Computed values

DD-PBE0 on HSE06 geometries gives the complex formed by N replacing O and Mg replacing Hf in baddeleyite-type hafnium oxide (charge 0, spin 1/2, on the O site with 3 Hf at a mean 2.08 Å, about C1 symmetry, nucleus: O with 1 N at 1.37 Å, 1 Mg at 2.16 Å and 1 Hf at 2.19 Å, 1.37 Å from the atom with the most spin) an isotropic ¹⁷O hyperfine coupling a of -17.4 MHz, an axial ¹⁷O hyperfine coupling b (A∥ = a + 2b) of -32.9 MHz, a quadrupole coupling eQVzz/h of ¹⁷O of -12.4 MHz and a net spin on the atom (in its Voronoi cell) of 0.180 electrons. rev-vdW-DF2 gives adsorbed Rh(CH2CHCH2)3 on Rh(211) with preadsorbed O at 7.9 atoms/nm² (1.78 nm² surface supercell) (remark: this method missed its lab check on clean surfaces; an adsorbed state may be short-lived; it may split as it lands; it binds differently on the clean surface) a change in adsorption energy from the clean surface (positive if weaker) of 2.36 eV. HSE06-D3(BJ)//r2SCAN+rVV10 predicts that the etch step (*O)2SiF(OH) + HCl(g) → (*O)2SiClF + H2O(g) (HCl replacing OH) on amorphous SiO2 with an OH coverage of 4.1 nm⁻² (initial bond lengths at one Si site: Si–F 1.59 Å, Si–O 1.59, 1.61, 1.63 Å, cell area 1.45 nm²) (remark: not checked against measurements; one patch of a glass that a learned potential made; one site of one small amorphous model; the reference surface relaxed to a lower form; the surface is metastable, as it has a lower form) has an adsorption energy before reaction (negative if bound) of -0.49 eV. LAK on r2SCAN geometries gives a Ga atom (bonded to 4 O; to 5 O without the defect; 3.43 Å from the defect) at an O vacancy holding one H (charge -1; as H on metal; the missing O was bonded to 1 Ga and 2 Zn; nearest metals Zn at 1.3 Å, Zn at 2.0 Å, Ga at 2.7 Å, Ga at 3.2 Å and Ga at 3.4 Å) in non-crystalline Ga-Zn oxide of metal composition Ga:Zn = 1:2 (remark: such values missed their lab check; a learned potential made the glass; metals trap two of the electrons, and in HSE06 such forms are almost never as stable as charge +1; the sign means little, as η is near 1) a quadrupole coupling C_Q of ⁷¹Ga of 29.2 MHz. DFT (r2SCAN) predicts that a Ga atom (with a share of the trapped electrons; neighbours O at 1.89, 1.89 and 1.91 Å; nearest metal Ga at 2.38 Å; 1.74 Å from the defect) at an O vacancy holding one H (charge -1; as H on metal; the missing O was bonded to 2 Ga and 1 Zn; nearest metals Ga at 1.5 Å, Ga at 1.7 Å, Zn at 2.3 Å, Ga at 3.2 Å and Ga at 3.3 Å) in a-InGaZnO (In:Ga:Zn = 1:3:2) (remark: such values missed their lab check; a learned potential made the glass; metals trap two of the electrons, and in HSE06 such forms are almost never as stable as charge +1) has a quadrupole coupling C_Q of ⁷¹Ga of -24.4 MHz and a field-gradient asymmetry η of 0.23. RPBE on r2SCAN+rVV10 geometries gives the TiN/o-Hf0.5Zr0.5O2/TiN stack in short circuit ((001)-oriented Pca2_1 film, Ti-terminated (111) electrodes) (8 cation planes thick, ordered alloy, rock-salt TiN strained to fit the film, abrupt single-domain model, polarization counted from cubic fluorite, with La in place of all the outermost cations and 1/2 O removed for each outermost cation at its top interface, polarized toward the top interface) (remark: not checked against measurements; sensitive to spin) an out-of-plane electric field in the film (negative if it opposes the polarization) of 0.5 MV/cm. PBE0-D3(BJ)//ωB97X-D3(BJ) predicts that the gas-phase dissociative electron attachment e⁻ + YCl2(NMe2) → YCl(NMe2)⁻ + Cl (remark: not checked against measurements) has a thermochemical threshold energy at 0 K of 4.41 eV. r2SCAN on HSE06 geometries gives Sb on C's site in C (space group Fd-3m) (charge 0, spin 1/2, about C3v symmetry, nucleus: C with 4 C at 1.54 to 1.55 Å, 6.13 Å from the atom with the most spin) (remark: the cell is far too small for this state) a net spin on the atom (in its Voronoi cell) of 0.007 electrons. DFT (r2SCAN) predicts that the complex formed by H at an interstitial site and Cl replacing Te in cadmium telluride (charge 0, Cs symmetry, local vibrational mode: the highest of 4, an asymmetric Cd-H-Cd stretch) (remark: rough, as the stretch pulls hard on its neighbours) has an isotope shift of the harmonic wavenumber (D in place of the defect's H) of -419.1 cm-1 and a harmonic H/D wavenumber ratio (D in place of the defect's H) of 1.411. RPBE ΔSCF on r2SCAN+rVV10 geometries predicts that an S atom (in OS; bonded to O, and to O and Ir of the surface) of reacted SOCl2 (split into ClOS (on Ir and O) and Cl (on Ir)) on Ir(111) with a quarter monolayer of O adsorbed at fcc hollows in a (2×2) pattern (surface coverage 0.98 nm⁻²) (remark: not checked against measurements; other products may be lower) has a core-level S 2p3/2 binding-energy shift (relative to S bonded to O and 2 Cl in gaseous SOCl2, after adding the adsorbate-free surface's work function) of -3.36 eV. r2SCAN on r2SCAN+rVV10 geometries predicts that a C atom (bonded to H and 2 C, and to Ru of the surface; one of 4 alike) of intact adsorbed RuCp2 on clean Ru(0001) surface (surface coverage 0.99 nm⁻²) (remark: partly dissociated, with a bond stretched by over 18%) has a Bader charge of C (ground state) of -0.15 e, a Bader charge of C (with the core hole, counting its charge) of -1.17 e, an adsorbate's gain of Bader electrons with the core hole (which overstates the charge transfer) of 0.89 and a range of the initial-state C 1s shifts over the like atoms (highest less lowest) of 0.08 eV. DFT (r2SCAN) predicts that an O atom (bonded to 1 In and 2 Ga; 3.20 Å from the defect) at interstitial H (charge +1; as a hydroxyl; nearest metals In at 2.6 Å, In at 2.6 Å, In at 2.6 Å, In at 2.8 Å and In at 3.2 Å) in amorphous In-Ga oxide (In:Ga = 3:1) (remark: such values missed their lab check; a learned potential made the glass; includes a lasting rearrangement of the glass) has a quadrupole coupling C_Q of ¹⁷O of 5.27 MHz and a field-gradient asymmetry η of 0.22. DD-r2SCAN gives the complex formed by an Al monovacancy and Y replacing Al in α-alumina (most stable geometry for each charge state) (remark: not checked against measurements) a lowest principal value of the elastic dipole (positive if it expands the crystal) (charge -1, Fermi level at the valence band top) of 16.5 eV, a middle principal value of the elastic dipole (positive if it expands the crystal) (charge -1, Fermi level at the valence band top) of 28.2 eV and a highest principal value of the elastic dipole (positive if it expands the crystal) (charge -1, Fermi level at the valence band top) of 36.1 eV. LAK on r2SCAN geometries predicts that a Ga atom (with a share of the trapped electrons; neighbours O at 1.86, 1.89 and 1.95 Å; nearest metal Ga at 2.58 Å; 1.44 Å from the defect) at an O vacancy with one H 2.1 Å away (charge -1; as H on metal; the missing O was bonded to 2 Ga and 1 Zn; the metals nearest to the vacant site are Ga at 1.4 Å, Ga at 1.4 Å, Zn at 1.9 Å, Ga at 3.8 Å and In at 3.8 Å) in a-InGaZnO4 at a low density of 5.24 g/cm³ (remark: such values missed their lab check; a learned potential made the glass; metals trap two of the electrons, and in HSE06 such forms are almost never as stable as charge +1) has a quadrupole coupling C_Q of ⁷¹Ga of -17.3 MHz and a field-gradient asymmetry η of 0.59. optB88-vdW//rev-vdW-DF2 predicts that atomic Al adsorbed on Al-terminated γ-TiAl(110) precovered with 15.3 Al per nm² (1.37 nm² surface supercell) (remark: the same calculation in rev-vdW-DF2 missed its lab check on clean surfaces) has a formation energy (against Al(s)) of -0.07 eV and a change in adsorption energy from the clean surface (positive if weaker) of -0.27 eV. HSE06 ΔSCF on r2SCAN+rVV10 geometries gives a surface Ti atom (bonded to 5 O, and to S of the adsorbate; 0.7 Å below the adsorbate-free surface's top heavy atom) beside intact adsorbed EtSH on bare anatase TiO2(101) (coverage 0.86 per nm²) (remark: its lab check passed, but had no case like this; less sure for a transition metal in a compound) a core-level Ti 2p3/2 binding-energy shift (relative to the substrate's own line) of -0.18 eV. DD-r2SCAN gives the complex formed by Ta replacing Zr and Cl replacing O in monoclinic zirconia (most stable geometry for each charge state) (remark: the supercell may bias an open shell's anisotropy; not checked against measurements) a slope of the formation energy with tensile biaxial strain in the (001) plane (charge 0) of -212 meV/% and a slope of the formation energy with tensile strain under uniaxial stress along [100] (charge 0) of -10 meV/%. ωB97M-V/SMD//B3LYP-D4 predicts that aqueous acid attack by H3O⁺ on cluster-modeled SiO2 (SiF3-OSi(OH)3) with hydrolytic Si-O bond rupture (no additional explicit H2O molecules, 1 mol/L etchant, associative route) (remark: this method missed its lab check; with so few waters the barrier may be far off) has a gas-phase electronic part of the Gibbs energy barrier at 25 °C of -91.3 kJ/mol, a continuum solvation part of the Gibbs energy barrier at 25 °C of 162.3 kJ/mol, a zero-point part of the Gibbs energy barrier at 25 °C of 0.8 kJ/mol, a thermal enthalpy part of the Gibbs energy barrier at 25 °C of -1.4 kJ/mol and an entropic (-TΔS) part of the Gibbs energy barrier at 25 °C of 39.2 kJ/mol. HSE06 on r2SCAN geometries predicts that an In atom (bonded to 5 O and 1 H; to 5 O without the defect; 1.94 Å from the defect) at interstitial H (charge -1; as H on metal; nearest metals Zn at 1.7 Å, In at 1.9 Å, In at 2.7 Å, In at 3.3 Å and Ga at 3.3 Å) in a-InGaZnO (In:Ga:Zn = 5:1:3) (remark: such values missed their lab check, which had only other elements; a learned potential made the glass; usually not the lowest form at this charge) has a quadrupole coupling C_Q of ¹¹⁵In of 228 MHz. DFT (r2SCAN) gives Ru replacing Zn in zinc-blende ZnS (space group F-43m) a Bader charge of the Ru atom (defect charge +2) of 0.85 e, a Bader charge of the Ru atom (defect charge +1) of 0.78 e and a Bader charge of the Ru atom (defect charge -1) of 0.49 e. PBEsol on HSE06 geometries gives Re on Ga's site in wurtzite GaN (space group P63mc) (charge +2, spin 1, about C3v symmetry, nucleus: Ga with 4 N at 1.92 to 2.04 Å, 3.21 Å from the atom with the most spin, mean of 3 alike) (remark: the isotropic part lacks core polarization) an isotropic ⁶⁹Ga hyperfine coupling a of 56.4 MHz and an axial ⁶⁹Ga hyperfine coupling b (A∥ = a + 2b) of 3.94 MHz. PBE0-D3(BJ)//ωB97X-D3(BJ) gives the gas-phase dissociative electron attachment e⁻ + V(NHMe)4 → V(NHMe)3 + NHMe⁻ (remark: not checked against measurements) a thermochemical threshold energy at 0 K of 2.79 eV. r2SCAN on r2SCAN+rVV10 geometries predicts that one H2 molecule in amorphous Si52N56H16 (a model of Si-rich SiN:H at 13 at.% H concentration) (at one cell's bottleneck, in a ring of 7 Si and 6 N atoms, centred 1.87 Å from the nearest atom of the undisturbed glass, closest contact H to Si 1.97 Å) (remark: not checked against measurements; the glass is a bond-switching model) has a barrier to permeation (highest point of the easiest path through the glass, relative to the free gas) of 1.69 eV and a barrier to diffusion (highest point of the easiest path through the glass, relative to the lowest site) of 1.56 eV. HSE06 + one-dimensional multiphonon theory gives the complex formed by a C monovacancy and S replacing C in 4H-silicon carbide (h-site C next to h-site C, N↑ − N↓ equivalent to 1 μB with defect charge +1 and 0 μB with defect charge 0) (remark: other routes probably dominate; such values missed their lab check badly, and real capture can be far faster) a direct multiphonon capture cross-section at 300 K (electron capture at charge +1) of 1.8e-17 cm², a direct multiphonon capture cross-section at 150 K (electron capture at charge +1) of 1.4e-17 cm², a direct multiphonon capture cross-section at 450 K (electron capture at charge +1) of 3.5e-17 cm², a direct multiphonon capture coefficient at 300 K (electron capture at charge +1) of 3.6e-10 cm³/s, an activation energy of the capture cross-section near 300 K (electron capture at charge +1) of 0.03 eV and a direct multiphonon capture cross-section at 300 K (hole capture at charge 0) of 3.6e-20 cm². harmonic transition-state theory on RPBE//rev-vdW-DF2 gives *CH3C → *CH2C + *H on the Al/Ru-terminated RuAl(110) facet a log10 of the forward rate constant in s⁻¹ (200 °C) of 5.6, a log10 of the forward rate constant in s⁻¹ (300 °C) of 6.8, a log10 of the forward rate constant in s⁻¹ (400 °C) of 7.6 and a log10 of the backward rate constant in s⁻¹ (300 °C, per site at unit coverages) of 8.4. HSE06 ΔSCF gives a Si atom (bonded to 1 O at 1.62 Å, 1 N at 1.75 Å and 2 Si at 2.30 to 2.39 Å; 1.8 Å from the defect's centre; 0.8 Å into the Si0.75Ge0.25 from the interface) at an N dangling bond (backed by two Si) (charge 0; spin moment 1 μB; 0.2 Å into the Si0.75Ge0.25 from the interface) in a stack of nitrided SiO2/Si0.75Ge0.25(110) (strained to Si) (remark: atoms' shifts narrowly missed their lab check; one small model of the interface; the mean of any spin-split line; the defect has rebonded away from its first site; the frozen core made Si's shifts 12% too large in test molecules) a core-level Si 2p binding-energy shift (relative to the mean line inside the Si0.75Ge0.25 without the defect) of 1.33 eV. RPBE on r2SCAN+rVV10 geometries gives the TiN/Al0.86B0.14N/TiN stack in short circuit ((0001)-oriented wurtzite film, N-terminated (111) electrodes) (thickness: 8 cation planes, alloy ordering: zigzag chains of the minority cation, electrodes: B1 TiN strained to the film, domain state: single) (remark: not checked against measurements; an electrode reconstructed; an interface reacted) an out-of-plane electric field in the film (negative if it opposes the polarization) of -0.3 MV/cm. rev-vdW-DF2//r2SCAN+rVV10 gives the reaction N-TaCl4* + NH2 → N-TaCl3(NH2)* + Cl (ligand's substitution by a radical; following N-H* + TaCl5 → N-TaCl4* + HCl; the grafted Ta is bonded to one N of the surface) on TaN(0001) (θ phase), NH-terminated with every next-layer N site filled by NH (surface cell area 0.89 nm²) (remark: not checked against measurements; its electronic state is in doubt) an activation barrier (from the adsorbed state) of 0.37 eV, a transition-state energy (relative to the separated reactants) of -0.89 eV, a reverse barrier (from the adsorbed products) of 0.94 eV and an overall barrier (largest rise from any state to a later one, desorption included) of 2.13 eV. r2SCAN molecular dynamics gives the recoil ejection of SiCl from the surface of hydrogen-terminated silicon (110) surface (one H per topmost atom) after uptake of 0.8 HCl per square nanometer (single 10.49 eV recoil event, entire SiCl fragment knocked perpendicularly away from the surface, initially held by 3 Si–Si bonds with its Si atom 2.59 Å lower than the highest atom, lateral cell area 1.25 nm², 0 K) a greatest force pulling the SiCl back of 4.09 eV/Å, a rise of the SiCl at the greatest force of 1.34 Å, an angle of its flight from the normal (as the SiCl comes clear) of 62 degrees, a kinetic energy of its lateral motion (as the SiCl comes clear) of 0.52 eV, a kinetic energy of its rotation and vibration (as the SiCl comes clear) of 0.54 eV and a kinetic energy of the slab (as the SiCl comes clear) of 2.00 eV. LAK on r2SCAN geometries gives an O atom (neighbours Zn at 2.06 Å (which has 4 O), In at 2.20 Å (5 O), In at 2.24 Å (5 O), In at 2.53 Å (6 O), In at 2.54 Å (6 O); 2.89 Å from the defect) at an O vacancy with one H 2.1 Å away (charge 0; as H on metal; the missing O was bonded to 2 In, 1 Ga and 1 Zn; the metals nearest to the vacant site are In at 1.7 Å, In at 1.8 Å, Ga at 2.5 Å, Zn at 2.6 Å and Zn at 3.2 Å) in a-InGaZnO (In:Ga:Zn = 2:1:3) (remark: a learned potential made the glass; this form is never the stable one in HSE06) a net s spin on the atom (in its PAW sphere) of 0.004 electrons and a net p spin on the atom (in its PAW sphere) of 0.053 electrons. transition-state theory on RPBE with r2SCAN+rVV10's prefactor predicts that a single W adatom on bare CoSi2(111), ending in a Si-Co-Si trilayer (remark: the same calculation in r2SCAN+rVV10 missed its lab check on barriers) has a rate per path of hopping in the easiest direction (25 °C) of 1.5e-34 s⁻¹, a rate per path of hopping in the easiest direction (100 °C) of 3.4e-25 s⁻¹, a rate per path of hopping in the easiest direction (250 °C) of 1.6e-14 s⁻¹ and a rate per path of hopping in the easiest direction (400 °C) of 1.3e-08 s⁻¹. RPBE ΔSCF on r2SCAN+rVV10 geometries predicts that an Al atom (in C3H11AlN; bonded to 2 H and N, and to 3 Mo of the surface) of reacted AlH3(NMe3) (split into C3H11AlN (on Mo) and H (on Mo)) on clean Mo(110) surface (surface coverage 0.89 nm⁻²) (remark: its lab check passed, but had no case like this; its calibration, in a metal, may not carry over; other products may be lower) has a core-level Al 2p3/2 binding energy (from the Fermi level, calibrated to one measured line) of 73.00 eV.